[r²SCAN] Sr3ZrTiRuO9 [P3m1], La substituting for Sr (site 2 of 3), 11.1% La: density of states within about 0.4 eV of the Fermi energy = 0.177 states/eV per atom, spin polarization near EF = -98.69 %, M_tot per cell = 5 μB, largest local spin magnetic moment μ_spin = 0.968 μB
[PBE+D3(BJ)] Ge2Si5C [Pmm2], neutral Si vacancy (site 2 of 3), 32-atom cell: density of states within about 0.4 eV of the Fermi energy = 0.095 states/eV per atom
[PBE] Na₄Cu₂Ti₂S₇Cl [Pmm2], pair arrangement: intermediate: density of states within about 0.4 eV of the Fermi energy = 0.449 states/eV per atom
[PBE] Ge₅Si₃C₂ [Cm]: density of states within about 0.4 eV of the Fermi energy = 0.086 states/eV per atom, Hill-averaged shear modulus GH = 66.25 GPa, E_VRH = 158.7 GPa, Poisson's ratio (Voigt–Reuss–Hill average) = 0.198
[PBE] IrAl3 [Pm-3m]: density of states within about 0.4 eV of the Fermi energy = 0.284 states/eV per atom
[r²SCAN] scandium tantalum ruthenium silicide ScTaRu₂Si₂ [Pmn2₁], neutral Ru_Ta center, supercell of 24 atoms: density of states within about 0.4 eV of the Fermi energy = 0.497 states/eV per atom
[PBE] Ti₃Mo₃C₄Si₂ [P3m1], Hf_Mo center (site 2 of 3), 11.1% Hf-doped: density of states within about 0.4 eV of the Fermi energy = 0.478 states/eV per atom
[SCAN] delta-MoN [P63mc], neutral H interstitial, 32-atom cell: density of states within about 0.4 eV of the Fermi energy = 0.366 states/eV per atom
[r2SCAN+rVV10] SnWS2Se2 [P-6m2]: density of states within about 0.4 eV of the Fermi energy = 0.353 states/eV per atom
[LAK] ZrSi2-type hafnium disilicide, neutral Vac_Si center (next to 6 Hf and 2 Si), supercell of 30 atoms: density of states within about 0.4 eV of the Fermi energy = 0.210 states/eV per atom
[r²SCAN] aurostibite (gold diantimonide), Zn_Au center, 12.5% Zn-doped: density of states within about 0.4 eV of the Fermi energy = 0.375 states/eV per atom
[r²SCAN] tantalum titanium silicide TaTiSi₂ [Pmmm]: density of states within about 0.4 eV of the Fermi energy = 0.497 states/eV per atom
[r²SCAN] Co3PtSi4 [R3], Ga substituting for Co, 1 in 12 (remark: doubtful: the average over energy may be far from the value at the Fermi level itself, and can even change the other way): density of states within about 0.4 eV of the Fermi energy = 0.355 states/eV per atom
[PBEsol] SiSn [R3m], P_Si center (next to 4 Sn), 25% P-doped: density of states within about 0.4 eV of the Fermi energy = 0.230 states/eV per atom
[BLYP] palladium boride Pd₃B [Pnma], C_B center, 12.5% C-doped: density of states within about 0.4 eV of the Fermi energy = 0.385 states/eV per atom
[PBEsol] SrAg₂Au₃ intermetallic [Cmmm]: density of states within about 0.4 eV of the Fermi energy = 0.360 states/eV per atom